Within HSE06 ΔSCF on r²SCAN+rVV10 geometries, a surface Zn atom (bonded to 3 O, and to N of the adsorbate; 1.3 Å below the adsorbate-free surface's top heavy atom) beside intact adsorbed trisilylamine on hydroxylated w-ZnO(0001) with a bridging OH coverage of 5.6 nm⁻² (surface coverage 0.92 nm⁻²) (remark: its lab check passed, but had no case like this; the slab has an unscreened polarization field; the slab's own field lowers the top's lines by roughly 0.2 eV against the substrate's; at best metastable, as a reacted form is lower; a bond of the surface opens) is found to have a core-level Zn 2p3/2 binding-energy shift (relative to the substrate's own line) of 0.46 eV.